DFT results

[HSE06 (our DFT code, unrelaxed, k points: 2)] boron impurity in a cavity of the amorphous Ti0.50(Si,Ge)0.50 overlayer at its contact with the Si0.5Ge0.5 substrate (site 2, neighbouring 3 Ti, 2 Ge and 4 Si, sample 16): segregation energy with respect to a bulk site = -0.43 eV, change in electron Schottky barrier height = -0.270 eV
[HSE06 (VASP, unrelaxed)] a-Ni0.50Si0.50/Si interface model 3 with Se_Si in plane 1 (site 1, 4 Si in the first shell): segregation energy with respect to a bulk site = -1.65 eV, change in electron Schottky barrier height = -1.006 eV
[r2SCAN (VASP, unrelaxed, k points: 2)] Ga dopant occupying the Ge position at site 1, next to 5 Ti and 1 Ge, within amorphous Ti0.50(Si,Ge)0.50 in contact with Si0.5Ge0.5 (sample 13): segregation energy with respect to a bulk site = -0.55 eV, change in electron Schottky barrier height = -0.002 eV
[r2SCAN (our DFT code, on VASP's structure, spin orbit: False)] tin replacing silicon at site 1 (surrounded by 1 Ge and 3 Si) in atomic layer 3 of sample 13 of an amorphous Ti0.50(Si,Ge)0.50 contact on Si0.5Ge0.5: segregation energy with respect to a bulk site = 0.05 eV, change in electron Schottky barrier height = 0.059 eV
[HSE06 + spin-orbit coupling] a-Ti0.50(Si,Ge)0.50/Si0.5Ge0.5 interface model 22 with As_Ge in plane 5 (site 3, first shell of 2 Ge and 2 Si): segregation energy with respect to a bulk site = -0.44 eV, change in electron Schottky barrier height = -0.860 eV
[r2SCAN (our DFT code, on VASP's structure)] As for Si in the film (site 11, with 4 Ti and 3 Si as neighbours) at a contact of amorphous Ti0.50Si0.50 on Si, wide sample 5: segregation energy with respect to a bulk site = -0.4 eV, change in electron Schottky barrier height = 0.012 eV
[r2SCAN (VASP, unrelaxed, k points: 4)] P for Si in plane 1 (site 1, with 1 Ti, 1 Ge and 2 Si as neighbours) at a contact of amorphous Ti0.50(Si,Ge)0.50 on Si0.5Ge0.5, sample 3: segregation energy with respect to a bulk site = -1.12 eV, change in electron Schottky barrier height = -0.141 eV
[HSE06 (VASP, unrelaxed, k points: 4)] a-Pt0.50Si0.50/Si interface model 1 with As_Si in plane 1 (site 1, 4 Si in the first shell): segregation energy with respect to a bulk site = -0.98 eV, change in electron Schottky barrier height = -0.399 eV
[HSE06 + spin-orbit coupling] a-Ni0.50Si0.50/Si interface model 4 with Al_Si in plane 3 (site 3, 4 Si in the first shell): segregation energy with respect to a bulk site = -0.37 eV, change in electron Schottky barrier height = 0.428 eV
[r2SCAN (VASP, relaxed)] sample 1 of the Si/amorphous Ti0.50Si0.50 junction with Si replaced by S at site 1 of the film (neighbour shell of 4 Ti and 1 Si): segregation energy with respect to a bulk site = -2.65 eV, change in electron Schottky barrier height = 0.085 eV, dopant-induced volume change = -1.75 Å3
[HSE06 + spin-orbit coupling] B substituting for Si in atomic layer 1 of the interface between amorphous Ti0.50Si0.50 and Si (site 1, coordinated by 3 Ti and 3 Si, sample 11): segregation energy with respect to a bulk site = -0.61 eV, change in electron Schottky barrier height = 0.034 eV
[r2SCAN (our DFT code, on VASP's structure, cells: 2)] As substituting for Si in atomic layer 2 of the interface between amorphous Co0.50Si0.50 and Si (site 2, coordinated by 1 Co and 4 Si, sample 1): segregation energy with respect to a bulk site = -0.65 eV, change in electron Schottky barrier height = -0.150 eV
[HSE06 + spin-orbit coupling] a-Ti0.33Si0.67/Si interface model 4 with Sn_Si in plane 2 (site 2, 4 Si in the first shell): segregation energy with respect to a bulk site = 0.04 eV, change in electron Schottky barrier height = -0.024 eV
[HSE06 + spin-orbit coupling] Al for Ge in plane 4 (site 4, with 2 Ge and 2 Si as neighbours) at a contact of amorphous Ti0.62(Si,Ge)0.38 on Si0.5Ge0.5, sample 2: segregation energy with respect to a bulk site = -0.46 eV, change in electron Schottky barrier height = 0.580 eV
[HSE06 + spin-orbit coupling] a-Ti0.33Si0.67/Si interface model 2 with In_Si in plane 4 (site 1, 4 Si in the first shell): segregation energy with respect to a bulk site = -0.24 eV, change in electron Schottky barrier height = 0.454 eV
[r2SCAN (VASP, relaxed, k points: 4)] P for Si in plane 3 (site 1, with 4 Si as neighbours) at a contact of amorphous Ti0.33Si0.67 on Si, sample 3: segregation energy with respect to a bulk site = -0.47 eV, change in electron Schottky barrier height = -0.670 eV, dopant-induced volume change = -2.54 Å3
[r2SCAN (VASP, unrelaxed, k points: 4, spin orbit: False)] Sb substituting for Si in atomic layer 1 of the interface between amorphous Mo0.33Si0.67 and Si (site 2, coordinated by 2 Mo and 3 Si, sample 1): segregation energy with respect to a bulk site = -0.55 eV, change in electron Schottky barrier height = -0.097 eV
[r2SCAN (VASP, unrelaxed, k points: 2, spin orbit: False)] Sn for Si in plane 4 (site 1, with 4 Si as neighbours) at a contact of amorphous Mo0.33Si0.67 on Si, sample 2: segregation energy with respect to a bulk site = 0 eV, change in electron Schottky barrier height = -0.009 eV
[r2SCAN (VASP, relaxed, k points: 4)] Se in a void of the film (site 2, with 2 Ti and 6 Si as neighbours) at a contact of amorphous Ti0.50Si0.50 on Si, sample 1: segregation energy with respect to a bulk site = -2.21 eV, change in electron Schottky barrier height = 0.126 eV, dopant-induced volume change = 18.0 Å3
[r2SCAN (our DFT code, on VASP's structure)] a-Ti0.33(Si,Ge)0.67/Si0.5Ge0.5 interface model 4 with Se_Ge in plane 5 (site 3, first shell of 1 Ge and 3 Si): segregation energy with respect to a bulk site = -0.11 eV, change in electron Schottky barrier height = -0.373 eV
[HSE06 + spin-orbit coupling] B substituting for Si in atomic layer 2 of the interface between amorphous Hf0.50Si0.50 and Si (site 4, coordinated by 2 Hf and 4 Si, sample 3): segregation energy with respect to a bulk site = -1.30 eV, change in electron Schottky barrier height = 0.123 eV
[r2SCAN (VASP, relaxed)] Sn for Si in plane 3 (site 3, with 4 Si as neighbours) at a contact of amorphous Ni0.50Si0.50 on Si, sample 4: segregation energy with respect to a bulk site = -0.12 eV, change in electron Schottky barrier height = -0.018 eV, dopant-induced volume change = 7.47 Å3
[HSE06 + spin-orbit coupling] a-Ti0.50Ge0.50/Ge interface model 2 with Sb_Ge in plane 3 (site 1, 4 Ge in the first shell): segregation energy with respect to a bulk site = -0.64 eV, change in electron Schottky barrier height = -0.351 eV
[HSE06 + spin-orbit coupling] S for Ge in plane 5 (site 6, with 1 Ge and 3 Si as neighbours) at a contact of amorphous Ti0.50(Si,Ge)0.50 on Si0.5Ge0.5, wide sample 3: segregation energy with respect to a bulk site = -0.84 eV, change in electron Schottky barrier height = -0.725 eV
[HSE06 + spin-orbit coupling] Sb dopant occupying void site 2, surrounded by 3 Ti and 6 Si atoms, in the film of amorphous-Ti0.50Si0.50-on-Si contact sample 1: segregation energy with respect to a bulk site = -0.52 eV, change in electron Schottky barrier height = 0.210 eV
[r2SCAN (our DFT code, on VASP's structure)] Se for Ge in the film (site 7, with 4 Ti and 1 Ge as neighbours) at a contact of amorphous Ti0.50Ge0.50 on Ge, sample 2: segregation energy with respect to a bulk site = -2.78 eV, change in electron Schottky barrier height = 0.021 eV
[HSE06 + spin-orbit coupling] Sb substituting for Si in atomic layer 2 of the interface between amorphous Co0.50Si0.50 and Si (site 2, coordinated by 1 Co and 4 Si, sample 1): segregation energy with respect to a bulk site = -0.66 eV, change in electron Schottky barrier height = -0.210 eV
[r2SCAN (our DFT code, on VASP's structure, k points: 4)] B in a void of the film (site 1, with 1 Co and 3 Si as neighbours) at a contact of amorphous Co0.50Si0.50 on Si, sample 1: segregation energy with respect to a bulk site = -0.78 eV, change in electron Schottky barrier height = 0.01 eV
[HSE06 + spin-orbit coupling] Sb for Ge in plane 4 (site 3, with 1 Ge and 3 Si as neighbours) at a contact of amorphous Ti0.50(Si,Ge)0.50 on Si0.5Ge0.5, sample 4: segregation energy with respect to a bulk site = -0.49 eV, change in electron Schottky barrier height = -0.519 eV
[r2SCAN (our DFT code, on VASP's structure)] Ga for Si in plane 2 (site 3, with 4 Si as neighbours) at a contact of amorphous Zr0.50Si0.50 on Si, sample 1: segregation energy with respect to a bulk site = -0.52 eV, change in electron Schottky barrier height = 0.253 eV